Computed values

Task: estimate the r²SCAN on HSE06 geometries result for interstitial Y in diamond cubic Si (Fd-3m) (charge +1, spin 1, about C3v symmetry, nucleus: Si with 4 Si at 2.35 to 2.36 Å, 5.99 Å from the atom with the most spin, mean of 3 alike) (remark: the ground state is unsure; the isotropic part lacks core polarization).
Answer: Fermi-contact hyperfine coupling a for silicon-29 -10.6 MHz and anisotropic HF interaction constant b for ²⁹Si (defined by A∥ = a + 2b) -0.20 MHz

Q: What does DD-PBE0 on HSE06 geometries give for a Cr atom occupying a Si lattice site (Cr_Si) in β-trisilicon tetranitride (P63/m) (charge +1, spin 1/2, about Cs symmetry, nucleus: Si with 4 N at 1.72 to 1.76 Å, 3.04 Å from the atom with the most spin, mean of 3 alike) (remark: the isotropic part lacks core polarization)?
A: The Fermi-contact hyperfine coupling a for silicon-29 is -21.1 MHz and the anisotropic HF interaction constant b for ²⁹Si (defined by A∥ = a + 2b) is -1.71 MHz.

Task: estimate the PBEsol on HSE06 geometries result for interstitial Si in 4H-SiC (P63mc) (4H polytype, charge -1, spin 1/2, about C1 symmetry, nucleus: Si with 2 C at 1.84 to 1.87 Å and 4 Si at 2.04 to 2.55 Å, part of the defect, 2.04 Å from the atom with the most spin) (remark: this charge is never the stable one; rough, as it's sensitive to the k-mesh; the isotropic part lacks core polarization).
Answer: Fermi-contact hyperfine coupling a for silicon-29 1.22 MHz and anisotropic HF interaction constant b for ²⁹Si (defined by A∥ = a + 2b) -6.84 MHz

Q: What does r²SCAN on HSE06 geometries give for the Sn–vacancy complex (Sn_Si–V_O) in α-quartz silicon(IV) oxide (charge +1, spin 1/2, about C1 symmetry, nucleus: Si with 4 O at 1.60 to 1.62 Å, 3.29 Å from the atom with the most spin) (remark: this charge is never the stable one; the isotropic part lacks core polarization)?
A: The Fermi-contact hyperfine coupling a for silicon-29 is -16.9 MHz and the anisotropic HF interaction constant b for ²⁹Si (defined by A∥ = a + 2b) is -1.84 MHz.